According to DFT (PBE), N substituting for O (next to 3 Al) in In2GaAlO6 in P-6m2 (1 in 18) has a unit-cell parameter a of 3.336 Å, a c of 12.15 Å, an average distance from the impurity site to the 3 nearest atoms of 1.957 Å and a ΔV/V (per-atom volumes) of 0.606 %. At the DFT (PBEsol) level, the (100) facet of Mn2Au5 in C2/m (4.5 Å slab) shows a net magnetization of 1.28 μ_B/atom. According to PET-OMAD-S (machine-learned potential), Ta2WMoSi8 in Cmm2 has a heat of formation of -0.50 eV/atom. At the DFT (PBEsol) level, the (001) surface of cubic Na3SbSe4 in I-43m (7.4 Å film) shows an electron affinity (EA) of 4.35 eV. At the DFT (r2SCAN) level, a N-for-O substitution in RuO2 in P42/mnm (1-in-16 replacement) shows a unit-cell parameter a of 4.520 Å, a c of 3.072 Å, an average distance from the impurity site to the 3 nearest atoms of 1.891 Å and a ΔV/V (per-atom volumes) of 0.347 %. At the PBE+D3(BJ) level, a freestanding sheet of In3GaSe3S in Pm (2 layers thick) shows a VBM depth below vacuum of 5.72 eV. According to PET-OMat-S (machine-learned potential), the (100) surface of RuRh5 in C2/m (11.3 Å film) has a surface energy per unit area of 2.40 J/m2. According to DFT (PBEsol), the (110) facet of TiVMnCo in P4mm (6.2 Å slab) (remark: doubtful: it includes the strain energy of another functional's geometry) has a surface energy per unit area of 2.87 J/m2. According to DFT (r2SCAN), the (001) facet of orthorhombic perovskite CaTiO3 (8.0 Å slab) has an electron affinity (EA) of 3.69 eV. At the PBE+D3(BJ) level, a freestanding sheet of PdTa2S2Se4 in Cm (2 layers thick) shows a cleaving energy of 0.55 J/m2. At the MS2 level, Ti2GeO6 in C222 shows a computed band gap of 4.23 eV. At the DFT (PBEsol) level, a neutral Nb antisite on the Ta site in K3Ta2NbO9 in P4/mmm (cell size N_atoms = 30) shows an avg. 1NN radial relaxation around the defect (+ outward, − inward) of 0.001 Å and a maximum atomic displacement in the host lattice of 0.056 Å.